| compound | system | method | remark | result |
|---|---|---|---|---|
| Ru(0001)-(2×2) with 0.25 ML of O in hcp sites | O atom (in O2; bonded to O, and to Ru of the surface) of reacted O3 (split into O (on Ru) and O2 (on Ru)), surface coverage 0.99 nm⁻² | r2SCAN+rVV10 | other products may be lower | bond distance R(O–O) 1.43 Å; O–Ru(surf) bond length 1.97 Å; vertical distance above the highest heavy atom of the adsorbate-free surface 0.7 Å |
| glassy InGaZnO4 | O atom (neighbours Ga at 1.85 Å (which has 4 O), In at 2.13 Å (5 O), In at 2.22 Å (6 O)), defect-free melt-quenched model 1, after rearrangement to a lower-energy configuration, 1 eV broadening, energies calibrated against the measured peak of ZnO | r2SCAN with half a core hole | such values missed their lab check; a learned potential made the glass | O K-edge XANES onset energy at σ = 0.25 Mb 531.46 eV; absorption-weighted mean photon energy ⟨E⟩ at the O K edge from 528 to 548 eV 538.49 eV; O K-edge NEXAFS peak position (1st of 3) 533.3 eV; energy position of oxygen K-edge XANES peak 2 of 3 535.5 eV; O K-edge XANES peak position (peak 3 of 3) 539.3 eV |